Simulation summary

CdMg4S4Te (R3m) by PBEsol+D3(BJ) => average electron effective mass 0.20 m_e
tetragonal TaAlPb₂O₆ (P4/mmm, no. 123) by DFT-PBEsol (remark: doubtful) => average electron effective mass 0.41 m_e
tetragonal NbAlSr₂O₆ (P4/mmm, no. 123), biaxial ε∥ = -1%, (100) plane by DFT (LDA) => average electron effective mass 0.39 m_e
rhombohedral Sb₂O₂Te (R3m, no. 160) by DFT-PBE => average electron effective mass 0.33 m_e